BiMoO₄ in C2/c, No. 15 was studied in r²SCAN (remark: not an altermagnet), where its current spin polarization along the optimal direction equals 0.00 %, its maximum altermagnetic spin splitting equals 0.00 eV and its average altermagnetic spin splitting equals 0.000 eV.